According to HSE06+D3(BJ), a 2D sheet of GaS (gallium(II) sulfide) has an electron affinity of 3.50 eV. At the HSE06@PBE level, a 2D sheet of InGaSeTe shows a calculated band gap of 2.39 eV.